When the niobium telluride NbTe$_{3}$ (space group P2$_{1}$/m, no. 11) is calculated with DFT-HSE06, the calculated E$_{g}$ is 0.00 eV. We ran DFT-r2SCAN on Ca$_{3}$Ag$_{2}$Zn$_{9}$ intermetallic (space group Immm, no. 71) and found that its Ca 3d PDOS at E$_{F}$ (states/eV/Ca atom) is 0.56, its Ag 4d PDOS at E$_{F}$ (states/eV/Ag atom) is 0.040 and its Zn 3d PDOS at E$_{F}$ (states/eV/Zn atom) is 0.006. When YPtGa$_{2}$Al$_{4}$ intermetallic (space group P4/mmm, no. 123) is calculated with DFT-r2SCAN, the volume-normalized absorption cross section of a small nanosphere in water (400–700 nm) is 13 μm²/μm³ and the volume-normalized absorption cross section of a small nanosphere in water (700–1350 nm) is 5.0 μm²/μm³. When CaMnSe$_{2}$O$_{8}$ (space group I$\bar{4}$m2, no. 119) is calculated with DFT-HSE06, the calculated smallest valence-to-conduction band separation at the same k-point is 5.05 eV.